Calculated properties

The reaction O-WCl5* + NH3 → O-WCl4(NH2)* + HCl (co-reactant's ligand exchange; following O-H* + WCl6 → O-WCl5* + HCl; the grafted W is bonded to one O of the surface) on SiO2(101) (α-cristobalite, 4.9 single silanols/nm²) (1.63 nm² supercell) was studied in transition-state theory on HSE06-D3(BJ)//r2SCAN+rVV10 with a ωB97M-V cluster correction (remark: r2SCAN+rVV10 missed its lab check on barriers; this method's largest rise lies between other states), where its log10 of the gas-surface reaction rate per available site (s⁻¹) at a reactant partial pressure of 1 Torr and 100 °C equals -3.1, its log10 of the gas-surface reaction rate per available site (s⁻¹) at a reactant partial pressure of 1 Torr and 200 °C equals -1.9, its log10 of the gas-surface reaction rate per available site (s⁻¹) at a reactant partial pressure of 1 Torr and 300 °C equals -1.1, its log10 of the gas-surface reaction rate per available site (s⁻¹) at a reactant partial pressure of 1 Torr and 400 °C equals -0.5, its base-10 logarithm of the forward reaction rate constant (s⁻¹) from the adsorbed complex at 100 °C equals -0.7 and its base-10 logarithm of the forward reaction rate constant (s⁻¹) from the adsorbed complex at 200 °C equals 2.1.
Within transition-state theory on r2SCAN+rVV10, the etch step (*Si)3SiI + HI(g) → (*Si)2SiI2 + *SiH (HI breaking the Si-Si back bond) on Si(111), with one H on each top Si atom (1.15 nm² cell) (remark: this method missed its lab check on barriers) is found to have a log10 of the forward rate per vacant site (s⁻¹) from the gas at a reactant partial pressure of 1 Torr and 25 °C of -30.2, a log10 of the forward rate per vacant site (s⁻¹) from the gas at a reactant partial pressure of 1 Torr and 250 °C of -16.0, a log10 of the forward rate per vacant site (s⁻¹) from the gas at a reactant partial pressure of 1 Torr and 600 °C of -8.4, a log10 k (k in s⁻¹, reaction from the adsorbed state, 25 °C) of -23.4 and a log10 k (k in s⁻¹, reaction from the adsorbed state, 250 °C) of -8.0.
Within transition-state theory on ωB97M-V//r2SCAN+rVV10 with a CCSD(T) cluster correction, the etch step (*N)2(*NH)SiF + HF(g) → (*N)(*NH)SiF2 + *NH (HF breaking the Si-N back bond (to *N)) on β-Si3N4(0001) with a NH2 coverage of 6.0 nm⁻² and a NH coverage of 6.0 nm⁻² (1.50 nm² surface cell) (remark: r2SCAN+rVV10 missed its lab check on barriers) is found to have a base-10 logarithm of the forward rate per unoccupied site in s⁻¹, from the gas at 1 Torr, 250 °C of -5.6, a base-10 logarithm of the forward rate per unoccupied site in s⁻¹, from the gas at 1 Torr, 600 °C of -2.6, a log10 of the surface reaction rate constant in s⁻¹ at 25 °C, from the adsorbed state of -11.6, a log10 of the surface reaction rate constant in s⁻¹ at 250 °C, from the adsorbed state of -1.4 and a log10 of the surface reaction rate constant in s⁻¹ at 600 °C, from the adsorbed state of 4.0.
The reaction Al(CH3)3(g) → Al(CH3)2* + CH3* (dissociative adsorption; Al(CH3)2 goes to the As atom and CH3 to the Ga atom) at two bonded surface atoms (bare Ga and bare As) on clean cation-polar (A) GaAs(111)-2×2 surface (1.66 nm² surface cell) was studied in transition-state theory on r2SCAN+rVV10 (remark: this method missed its lab check on barriers), where its log10 of the rate in s⁻¹ per unoccupied site for gas-phase reactant at 1 Torr crossing the barrier at 400 °C equals 4.1, its log10 of the rate in s⁻¹ per unoccupied site for gas-phase reactant at 1 Torr crossing the barrier at 550 °C equals 3.2, its log10 of the rate in s⁻¹ per unoccupied site for gas-phase reactant at 1 Torr crossing the barrier at 700 °C equals 2.6, its log10 of the surface reaction rate constant in s⁻¹, starting from the adsorbed state, at 400 °C equals 11.5, its log10 of the surface reaction rate constant in s⁻¹, starting from the adsorbed state, at 550 °C equals 11.7 and its log10 of the surface reaction rate constant in s⁻¹, starting from the adsorbed state, at 700 °C equals 11.9.